First-principles data

1. Ag$_{3}$SrS$_{3}$ [R$\bar{3}$]: DFT (r2SCAN) Ag 4d orbital occupancy per atom 9.8, centre of gravity of the occupied Ag 4d states with respect to the Fermi energy -3.42 eV, S 3p orbital occupancy per atom 5.1, centre of gravity of the occupied S 3p states with respect to the Fermi energy -2.50 eV
2. PdNi$_{3}$Sr$_{2}$Sb$_{4}$ [P$\bar{4}$m2]: DFT (r2SCAN) lightness (L*) 69, a* 8, CIE 1976 b* coordinate 9, chroma in the CIE L*a*b* colour space 12